When the reaction Al* + 3 F* + HCl(g) → Al vacancy + AlF2Cl(g) + HF(g) at a top Al atom (originally bonded to 6 F) on six-coordinate site of α-AlF3(01-12) (1.92 nm² supercell) is calculated with rev-vdW-DF2//r2SCAN+rVV10 (remark: r2SCAN+rVV10 missed its lab check on which materials etch), the overall reaction energy per atom removed is 5.05 eV.
When the band of the bend of OH bonded to two Al (the 3rd highest in wavenumber of 3 such; one mode per cell) at the reacting site before the step O-H* + SiPh(OMe)3 → O-SiPh(OMe)2* + MeOH on hydroxylated α-Al2O3(0001), with 15.3 bridging OH per nm² (1.4 nm² cell) is calculated with r2SCAN+rVV10 (remark: such values missed their lab check in r2SCAN+rVV10; less sure, as it couples to atoms that were held), the harmonic wavenumber is 764 cm-1 and the harmonic wavenumber with D in place of H is 607 cm-1.
When the reaction Pb* + 2 F* + 2 Ga(NMe2)3(g) → Pb vacancy + Pb(NMe2)2(g) + 2 GaF(NMe2)2(g) at a top Pb atom (originally bonded to 7 F) on β-PbF2(111) surface (1.35 nm² supercell) is calculated with RPBE//r2SCAN+rVV10 (remark: r2SCAN+rVV10 missed its lab check on which materials etch; may include a rearrangement of the surface; the vacancy's form may be peculiar to r2SCAN+rVV10), the overall reaction energy per atom removed is 3.09 eV.
We ran HSE06 ΔSCF on an O atom (bonded to 3 Al at 1.76 to 1.86 Å; 3.8 Å from the defect's centre; 4.6 Å into the amorphous Al2O3 from the interface) at an O vacancy with added 2 F (charge 0; 2.3 Å into the amorphous Al2O3 from the interface) in a stack of amorphous Al2O3 on amorphous InGaZnO4 (remark: atoms' shifts narrowly missed their lab check; one small model of the interface) and found that its core-level O 1s binding-energy shift (relative to the mean line inside the amorphous Al2O3 without the defect) is -0.11 eV.
When the reactant complex of the gas-phase ligand exchange Ru(EtCp)(dmpd) + AlCl3 → Ru(EtCp)Cl + Al(dmpd)Cl2 (singlet; dmpd: 2,4-dimethylpentadienyl) is calculated with ωB97X-D3(BJ), the entropy at 298 K and 1 bar relative to the separated reactants is -191.4 J/(mol K), the Ru-Al distance (additional bond between the two reactants) is 2.60 Å, the Ru-Al Mayer bond order (additional bond between the two reactants) is 0.35 and the total Hirshfeld charge on the first reactant's atoms is 0.51 e.
When the band of the symmetric Rh-Si stretch of SiH bonded to three Rh (one mode per cell) at the reacting site before the step SiH3* → SiH2* + H* (earlier: SiH4 dissociates at its bond to H) on bare Rh(111) surface (1.0 nm² surface cell) is calculated with GGA-PBEsol (remark: such values missed their lab check in r2SCAN+rVV10; two H had left the Si atom beforehand, which the equation doesn't show), the harmonic wavenumber is 441 cm-1.
We ran r²SCAN on GeTe (R3m) (polar rhombohedral structure, in shear on (01-1-1) along [10-11], other stresses relaxed) (remark: past the peak, where the crystal may have given way) and found that its distance between the Ge-Te neighbours that the load stretches most (at 4.4% shear strain) is 2.916 Å.
We ran r2SCAN+rVV10 on the etch step (*GeH)(*Si)2Si(OH) + H2O(g) + H2O(g) → (*GeH)(*Si)Si(OH)2 + *SiH + H2O(g) (H2O breaking the Si-Si back bond, with a second H2O as the proton's relay) on (100)-oriented Si0.5Ge0.5 with every surface dimer passivated as Si–OH and Ge–H, on alternate sides of the dimer row (silicon atom with starting bonds of 1.66 Å to oxygen, 2.35 and 2.36 Å to silicon and 2.47 Å to germanium, losing the 2.36 Å bond, 1.22 nm² simulation cell) (remark: its k-points omit Γ, so the gap may be too wide; one random arrangement of the alloy) and found that its highest occupied level of the slab (before the step, relative to vacuum) is -4.73 eV, its lowest unoccupied level of the slab (before the step, relative to vacuum) is -3.24 eV and its highest occupied level of the slab (after the step, with any gaseous product gone, relative to vacuum) is -4.74 eV.
When the O–O-preserving pathway for Ge–N cleavage by H2O2(aq) in a GeF3-NH2 cluster representing the oxidized surface of germanium nitride (plus 3 explicit H2O, etchant conc. 1 M, proceeding associatively) is calculated with ωB97M-V/C-PCM//B3LYP-D4 (remark: this method missed its lab check; no saddle was found, so a constrained structure stands in for it), the Gibbs energy of the first transition state relative to the separated reactants (Ge-O forms, 25 °C) is 32.9 kJ/mol.
We ran HISS on the Cl-decorated •Ge≡Ge_3 center in the near-interface region of a GeO2/Ge(001) stack (distance from interface 1 into the Ge: 0.8 Å) (remark: one site in one model; the site was built around H, so may be tight; a lower structure may be missing; not checked against measurements) and found that its passivation reaction energy (negative if exothermic) exchanging atoms with Cl2 molecules (Fermi level at mid-gap of Ge) is -1.48 eV and its passivation reaction energy (negative if exothermic) from HCl, releasing 1/2 H2 (Fermi level at mid-gap of Ge) is -0.46 eV.
When SiI3OCH3 adsorbed on Si-terminated ZrSi2(021) (axes c < a < b) is calculated with r2SCAN+rVV10//rev-vdW-DF2 (remark: the same calculation in rev-vdW-DF2 missed its lab check on binding energies), the harmonic free energy of adsorption at 10 Pa (200 °C) is 0.60 eV, the harmonic free energy of adsorption at 10 Pa (300 °C) is 0.88 eV and the harmonic free energy of adsorption at 10 Pa (400 °C) is 1.16 eV.
When an ordered monolayer of the thiol C12H23F3S (R-SH → RS* + H*, R = 12,12,12-trifluorododecyl, H* on a surface anion) on bare wurtzite ZnO(10-10) is calculated with r2SCAN+rVV10 on rev-vdW-DF2 geometries (remark: this kind of calculation missed its lab check), the packing density with the lowest energy per molecule (out of 2.39, 2.98 and 3.98) is 2.98 molecules/nm².
We ran r2SCAN+rVV10 on the band of the symmetric Mo-Si stretch of SiH bonded to four Mo (one mode per cell) at the reacting site after the step SiH2* → SiH* + H* (earlier: SiH4 dissociates at its bond to H, then the fragment gives H to the face) on bare Mo(110) surface (1.1 nm² surface cell) (remark: the product may have lower forms) and found that its mean length of the stretching bonds is 2.574 Å and its Cartesian force constant between the bond's two atoms (along the bond) is 5.5 eV/Å².
When one impact of a neutral 15 eV Ar atom on clean MgO(100) surface (incident along the normal, on a line that passes 1.09 Å from O at the top and 1.11 Å from Mg at the top, slab at 0 K, at the moment of the greatest force on the projectile) is calculated with r2SCAN molecular dynamics (remark: the total energy wasn't well conserved; one trajectory, not a mean), the kinetic energy of the projectile is 4.49 eV.
We ran PBEsol on r2SCAN+rVV10 geometries on a free-standing (001) film of 6 cation layers cut from polar orthorhombic (Pca21) ZrO2 (polar axis c, with 1 H2O taken up on each face and 1 × (H⁺ taken off on the positive face and H⁺ added on the negative face) per 27 Å² cell) (remark: not checked against measurements; rough, as the bare film leaves this phase) and found that its energy change from the bare film (per cell, taking up H2O, negative if favorable) is -2.468 eV.
When the (Vac_In–Ga_Zn) defect complex in GaInO4Zn (#10) (cation-ordered structure, In site coordinated by 6 O, average distance 2.19 Å, total magnetic moment 1 μB for q = -1 and 0 μB for q = -2) is calculated with HSE (remark: such energies were too low in their lab check), the vertical emission energy if radiative (electron capture at charge -1) is 0.52 eV and the vertical photoionization energy (hole release from charge -1) is 2.50 eV.
We ran r2SCAN+rVV10 on the reaction Si-O + HBr → Si-Br + H-O of one molecule with one Si-O bond in Si4O5N2 in non-crystalline form (attack on Si bonded to 3 O and 1 N, cleaving one typical 1.61 Å bond to O that bridges 2 Si at 149°) (remark: barely checked against measurements; a learned potential made the glass; probably about 0.2 eV too low, to judge by coupled cluster on molecules; the attacked bond doesn't fully break) and found that its transition-state energy (relative to the free gas and the empty glass) is 2.16 eV and its activation barrier (from the molecule's lowest state beside the bond) is 0.66 eV.
We ran r²SCAN on interstitial H next to interstitial O in HfO2 (Pca21) (charge -3, C1 symmetry, atom: the defect's H, with 3 Hf and 3 O as neighbours) and found that its single-atom (Einstein) wavenumber (stiffest axis, with all other atoms held) is 1685 cm-1, its single-atom (Einstein) wavenumber (middle axis, with all other atoms held) is 1278 cm-1 and its single-atom (Einstein) wavenumber (softest axis, with all other atoms held) is 957 cm-1.
When interstitial Sn in NbC (Fm-3m) is calculated with optB86b-vdW on r2SCAN geometries (remark: not checked against measurements; it pushes an atom of C off its site), the solution energy (against bulk Sn) is 11.18 eV.
We ran r²SCAN on Si substituting for Cu at the coincidence interface of Al-terminated θ-CuAl2(001) with Ti(0001) (energetically preferred site, coverage of one solute per 1.08 nm², surface cells matched 3:15, misorientation 15°, Ti in-plane strains 0.1% and -3.6%) (remark: an idealized interface, with no sites tried inside the Ti; the partner has distorted; the host has moments that may be an artifact; the interface was relaxed in a higher electronic state) and found that its shortest Si-Ti distance from the solute is 2.50 Å, its shortest Si-Al distance from the solute is 2.52 Å, its shortest Si-Cu distance from the solute is 2.67 Å and its Voronoi volume of the Si solute is 15.7 Å³.
When a Vac_B center in hexagonal BN (total spin moment of 1 μB in the -2 charge state and 0 μB in the -3 charge state, with a metastable structure in the -2 charge state) is calculated with HISS (remark: an unsure charge correction; such values missed their lab check), the relaxation energy (charge -2, from the geometry of charge -3) is 1.63 eV and the relaxation energy (charge -3, from the geometry of charge -2) is 0.70 eV.
We ran harmonic transition-state theory on RPBE//rev-vdW-DF2 on the SiCl4* → SiCl3* + Cl* reaction on PF3-precovered (3.1 PF3/nm²) RuSi(110) of CsCl type with Ru/Si termination (supercell area of 0.97 nm²) (remark: DFT didn't follow the whole path; may be too fast, as any rise to the separated fragments isn't counted; the reactant is unbound in this method, so this means little) and found that its log10 of the forward rate constant in s⁻¹ (200 °C) is -10.1, its log10 of the forward rate constant in s⁻¹ (300 °C) is -6.2 and its log10 of the forward rate constant in s⁻¹ (400 °C) is -3.5.
When CH3(ads) on Ir(111) with an initial acetylacetonate coverage of 1.9 per nm² (1.61 nm² cell, acac: acetylacetonate) is calculated with rev-vdW-DF2, the net Bader charge on the adsorbate is -0.14 e, the work function change on adsorption is -0.02 eV and the highest harmonic wavenumber of the adsorbate is 3017 cm-1.
We ran r2SCAN molecular dynamics on the recoil ejection of SiF2 from the surface of α-quartz SiO2(0001) with 9.7 F per nm² (SiF2 launched outward along the surface normal with 17.83 eV, all its atoms at one velocity, 2 Si-O surface bonds, Si 1.29 Å below the highest atom, 1.44 nm² cell at 0 K, single run, the outgoing fragment being the kicked atoms with any ligands still hanging on, minus any that broke away) (remark: may be off, as the trajectory didn't conserve energy well) and found that its force pulling the departing fragment back (at 7.5 fs) is 8.28 eV/Å, its force pulling the departing fragment back (at 16.46 fs) is 9.39 eV/Å, its force pulling the departing fragment back (at 26.15 fs) is 9.30 eV/Å, its force pulling the departing fragment back (at 42.21 fs) is 6.28 eV/Å, its force pulling the departing fragment back (at 79.44 fs) is -1.04 eV/Å and its force pulling the departing fragment back (at 157.06 fs) is -1.02 eV/Å.